| crystal | space group | functional | result |
|---|---|---|---|
| La2GeTe | R-3m | r²SCAN+rVV10 | magnitude of e²qQ/h at the Ge site 5.52 MHz; Ge NQR frequency ν_NQR (highest line) 0.919 MHz; EFG Vzz (Te) -1.24 ×10²¹ V/m²; Te-site field-gradient asymmetry parameter 0.00 |
| C8H12Ag2FeN4O2S2 | P21/c | r²SCAN+rVV10 | magnitude of e²qQ/h at the O site 10.5 MHz; O NQR frequency ν_NQR (highest line) 3.09 MHz; EFG Vzz (S) -20.7 ×10²¹ V/m²; S-site field-gradient asymmetry parameter 0.45; magnitude of e²qQ/h at the S site 34.7 MHz; S NQR frequency ν_NQR (highest line) 17.9 MHz |
| orthorhombic Ti₃PdPt₂Zn₂Al | Amm2 | r²SCAN | magnitude of e²qQ/h at the Zn site 14.4 MHz; Zn NQR frequency ν_NQR (highest line) 4.28 MHz; EFG Vzz (Al) 1.62 ×10²¹ V/m²; Al-site field-gradient asymmetry parameter 0.24; magnitude of e²qQ/h at the Al site 5.74 MHz; Al NQR frequency ν_NQR (highest line) 1.70 MHz |
| monoclinic Mg₂HfPd₈ | C2/m | r²SCAN | magnitude of e²qQ/h at the Hf site 222 MHz; Hf NQR frequency ν_NQR (highest line) 44.3 MHz |